Computed values

Within PBEsol ΔSCF on HSE06 geometries, an O atom (bonded to 1 H at 0.96 Å and 1 Si at 1.64 Å with an angle of 112°; bonded to the added H; 2.0 Å into the amorphous SiO2 from the interface) at interstitial H (charge +1; 2.2 Å into the amorphous SiO2 from the interface) in a stack of monoclinic HfO2(001)/amorphous SiO2 stack (remark: atoms' shifts narrowly missed their lab check; one small model of the interface; includes a wider rearrangement of the stack; includes this model's interface dipole) is found to have a ΔE_B(O 1s) relative to the average inside defect-free monoclinic HfO2 of 2.00 eV, an initial-state binding-energy shift ΔE_init of O 1s w.r.t. the interior average of pristine monoclinic-phase HfO2 of 0.22 eV and a core-hole screening contribution to the O 1s binding energy shift, referenced to the average over interior sites of defect-free m-HfO2 of 1.78 eV.
An O atom (bonded to 2 Al at 1.77 to 1.93 Å and 1 Zr at 2.15 Å; 2.4 Å from the defect's centre; 1.0 Å into the amorphous Al2O3 from the interface) at interstitial H (charge -1; 2.3 Å into the amorphous Al2O3 from the interface) in a stack of orthorhombic Hf0.5Zr0.5O2(100) film on an amorphous Al2O3 substrate was studied in r2SCAN ΔSCF on HSE06 geometries (remark: atoms' shifts narrowly missed their lab check; one small model of the interface; the alloy is an ordered stand-in; includes a wider rearrangement of the stack; atoms move off their sites; includes this model's interface dipole), where its core-level O 1s binding-energy shift (relative to the mean line inside the orthorhombic Hf0.5Zr0.5O2 without the defect) equals -0.06 eV.